Computed values

| Crystal | System | Theory | Remark | Quadrupole coupling C_Q of ¹¹⁵In [MHz] |
|---|---|---|---|---|
| amorphous InGaZnO₄ quenched at 3 K/ps | In atom (bonded to 6 O; 3.16 Å from the defect) at interstitial H (charge +1; as a hydroxyl; nearest metals Zn at 2.3 Å, Ga at 2.4 Å, Zn at 2.4 Å, In at 2.6 Å and Zn at 2.7 Å) | HSE06 on r2SCAN geometries | such values missed their lab check, which had only other elements; a learned potential made the glass | 238 |